First-principles data

DFT-LDA predicts that Cs₂HfBr₄ClI (I4mm) (remark: doubtful: it includes the strain energy of another functional's geometry) has an excess enthalpy over a mechanical mixture of I4mm Cs₂HfBr₅I and I4mm Cs₂HfCl₅I of 2.604 meV/atom.